monoclinic LiGaSi2O6 in C2/c was studied in HSE06, where its calculated band gap equals 6.48 eV.
Be substituting for Ga in wurtzite GaN in P63mc (1 in 18) was studied in HSE06, where its calculated largest spacing between adjacent energy levels near the Fermi level equals 3.306 eV and its calculated energy gap between occupied and unoccupied states equals 0.000 eV. In experiments on undoped GaN (P63mc), the band gap is 3.39 eV (300 K).